r²SCAN on r²SCAN+rVV10 geometries predicts that one He atom in amorphous SiOₓ with x = 1.75 (modelled as Si40O70) (at one cell's bottleneck, in a ring of 8 Si and 7 O atoms, centred 2.25 Å from the nearest atom of the undisturbed glass, closest contact He to O 2.35 Å) (remark: not checked against measurements; the glass is a bond-switching model) has a bottleneck energy of the easiest permeation path through the glass, relative to the permeant in vacuum of 0.27 eV and an ETS − E_min for diffusion (TS: highest point of the easiest path through the glass, min: lowest-energy site) of 0.27 eV. r²SCAN on r²SCAN+rVV10 geometries gives one Xe atom in GeS2 glass (diffusion bottleneck in a single cell, its center 2.1 Å from the closest atom of the guest-free glass, closest contact d(Xe–S) = 3.35 Å) (remark: not checked against measurements; a learned potential made the glass; bonds of the glass change; the top is approximate, as no saddle converged) a bottleneck energy of the easiest permeation path through the glass, relative to the permeant in vacuum of 1.27 eV and an ETS − E_min for diffusion (TS: highest point of the easiest path through the glass, min: lowest-energy site) of 1.08 eV. PBE0-D3(BJ) on r²SCAN+rVV10 geometries predicts that one H2O molecule in amorphous CaMgSi2O6 (at one cell's bottleneck, centred 1.93 Å from the nearest atom of the undisturbed glass, closest contact H to O 1.53 Å) (remark: not checked against measurements; a learned potential made the glass; bonds of the glass change; for the intact gas, which may also react with the glass; a lower path may be missing) has a bottleneck energy of the easiest permeation path through the glass, relative to the permeant in vacuum of 0.28 eV and an ETS − E_min for diffusion (TS: highest point of the easiest path through the glass, min: lowest-energy site) of 1.52 eV. r²SCAN+rVV10 gives one Kr atom in amorphous Al2SiO5 (remark: not checked against measurements; a learned potential made the glass; in some cells one of the path's saddles is unconfirmed, so the barrier may be too low) a gas permeation barrier, taken as the maximum insertion energy along the easiest path through the glass with respect to the free gas (median of 5 supercells) of 3.57 eV and a median ZPE-corrected permeation barrier over 5 cells, from the free gas to the highest point of the easiest path through the amorphous network of 3.59 eV. r²SCAN+rVV10 predicts that one H2O molecule in SnO2 glass (remark: not checked against measurements; a learned potential made the glass; for the intact gas, which may also react with the glass; may be too low, as a cell with no path isn't counted; in some cells the barrier is only a lower bound for its path) has a barrier to permeation (highest point of the easiest path through the glass, relative to the free gas, median from one cell) of 2.49 eV, a barrier to permeation with zero-point energy (highest point of the easiest path through the glass, relative to the free gas, median from one cell) of 2.60 eV, a barrier to diffusion (highest point of the easiest path through the glass, relative to the lowest site, median from one cell) of 3.20 eV and a barrier to diffusion with zero-point energy (highest point of the easiest path through the glass, relative to the lowest site, median from one cell) of 3.20 eV. PBE0-D3(BJ) on r²SCAN+rVV10 geometries gives one H2O molecule in amorphous La2Si2O7 (at one cell's bottleneck, in a ring of 2 La, 3 Si and 5 O atoms, centred 1.29 Å from the nearest atom of the undisturbed glass, closest contact H to O 1.82 Å) (remark: not checked against measurements; a learned potential made the glass; bonds of the glass change; for the intact gas, which may also react with the glass; a lower path may be missing) a bottleneck energy of the easiest permeation path through the glass, relative to the permeant in vacuum of 0.70 eV. r²SCAN+rVV10 gives one NO molecule in amorphous SiBCN with 8% H (modelled as Si28B24N54C8H10) (at one cell's bottleneck, in a ring of 5 Si, 2 B and 7 N atoms, centred 1.27 Å from the nearest atom of the undisturbed glass, closest contact N to H 2.08 Å) (remark: not checked against measurements; the glass is a bond-switching model; the search can miss sites where the gas takes an electron or reacts; for the intact gas, which may also react with the glass) a bottleneck energy of the easiest permeation path through the glass, relative to the permeant in vacuum of 0.73 eV and a ZPE-corrected minus uncorrected permeation barrier of 0.05 eV. r²SCAN+rVV10 predicts that one Ne atom in InGaZnO4 glass (at one cell's bottleneck, in a ring of 2 Ga, 2 In, 1 Zn and 5 O atoms, centred 1.46 Å from the nearest atom of the undisturbed glass, closest contact Ne to O 2.22 Å) (remark: not checked against measurements; a learned potential made the glass; bonds of the glass change; the top is approximate, as no saddle converged) has a bottleneck energy of the easiest permeation path through the glass, relative to the permeant in vacuum of 2.41 eV, an ETS − E_min for diffusion (TS: highest point of the easiest path through the glass, min: lowest-energy site) of 2.13 eV and a ZPE-corrected minus uncorrected permeation barrier of 0.04 eV. r²SCAN+rVV10 predicts that one Ar atom in ZrSiO4 glass (at one cell's bottleneck, in a ring of 3 Zr, 4 Si and 7 O atoms, centred 1.46 Å from the nearest atom of the undisturbed glass, closest contact Ar to O 2.47 Å) (remark: not checked against measurements; a learned potential made the glass; bonds of the glass change) has a bottleneck energy of the easiest permeation path through the glass, relative to the permeant in vacuum of 2.96 eV, an ETS − E_min for diffusion (TS: highest point of the easiest path through the glass, min: lowest-energy site) of 3.08 eV and a ZPE-corrected minus uncorrected permeation barrier of 0.03 eV. r²SCAN+rVV10 predicts that one Cl2 molecule in TiSi2O6 glass (at one cell's bottleneck, in a ring of 4 Ti, 5 Si and 9 O atoms, centred 2.2 Å from the nearest atom of the undisturbed glass, closest contact Cl to O 2.61 Å) (remark: not checked against measurements; a learned potential made the glass; bonds of the glass change; for the intact gas, which may also react with the glass; counted from a lower form of the glass; a lower path may be missing) has a bottleneck energy of the easiest permeation path through the glass, relative to the permeant in vacuum of 2.12 eV, an ETS − E_min for diffusion (TS: highest point of the easiest path through the glass, min: lowest-energy site) of 2.15 eV and a ZPE-corrected minus uncorrected permeation barrier of 0.05 eV. PBE0-D3(BJ) on r²SCAN+rVV10 geometries gives one He atom in In2O3 glass (at one cell's bottleneck, in a ring of 5 In and 5 O atoms, centred 1.41 Å from the nearest atom of the undisturbed glass, closest contact He to O 2.04 Å) (remark: not checked against measurements; a learned potential made the glass; bonds of the glass change) a bottleneck energy of the easiest permeation path through the glass, relative to the permeant in vacuum of 1.63 eV and an ETS − E_min for diffusion (TS: highest point of the easiest path through the glass, min: lowest-energy site) of 1.19 eV. rev-vdW-DF2 on r²SCAN+rVV10 geometries gives one triplet O2 molecule in amorphous SiO_x (x = 1.5) in a supercell of composition Si44O66 (at one cell's bottleneck, in a ring of 7 Si and 5 O atoms, centred 2.14 Å from the nearest atom of the undisturbed glass, closest contact O to O 2.55 Å) (remark: not checked against measurements; the glass is a bond-switching model; the search can miss sites where the gas takes an electron or reacts) a bottleneck energy of the easiest permeation path through the glass, relative to the permeant in vacuum of 0.66 eV and an ETS − E_min for diffusion (TS: highest point of the easiest path through the glass, min: lowest-energy site) of 0.92 eV. rev-vdW-DF2 on r²SCAN+rVV10 geometries predicts that one Kr atom in GeSe2 glass (diffusion bottleneck in a single cell, its center 2.23 Å from the closest atom of the guest-free glass, closest contact d(Kr–Se) = 3.14 Å) (remark: not checked against measurements; a learned potential made the glass) has a bottleneck energy of the easiest permeation path through the glass, relative to the permeant in vacuum of 1.04 eV. r²SCAN+rVV10 predicts that one HF molecule in borophosphosilicate glass with three B and two P to 14 Si (modelled as Si28B6P4O75) (at one cell's bottleneck, in a ring of 7 Si, 1 B, 3 P and 11 O atoms, centred 2.33 Å from the nearest atom of the undisturbed glass, closest contact H to O 1.65 Å) (remark: not checked against measurements; the glass is a bond-switching model; for the intact gas, which may also react with the glass) has a bottleneck energy of the easiest permeation path through the glass, relative to the permeant in vacuum of -0.21 eV, an ETS − E_min for diffusion (TS: highest point of the easiest path through the glass, min: lowest-energy site) of 0.69 eV and a ZPE-corrected minus uncorrected permeation barrier of 0.08 eV. r²SCAN on r²SCAN+rVV10 geometries gives one N2 molecule in HfAl2O5 glass (at one cell's bottleneck, in a ring of 3 Al, 2 Hf and 5 O atoms, centred 1.62 Å from the nearest atom of the undisturbed glass, closest contact N to O 2.20 Å) (remark: not checked against measurements; a learned potential made the glass; bonds of the glass change; for the intact gas, which may also react with the glass) a bottleneck energy of the easiest permeation path through the glass, relative to the permeant in vacuum of 4.80 eV and an ETS − E_min for diffusion (TS: highest point of the easiest path through the glass, min: lowest-energy site) of 3.60 eV.